Computed values

Formula	Symmetry	System	Theory	Result
AlAsBeTe	No. 160	(112̄0) face	r2SCAN	ionization potential (IP) 5.55 eV
Bi₆IrO₁₂	No. 148	-	r2SCAN	shear modulus 26 GPa; Young's modulus (Y) 71 GPa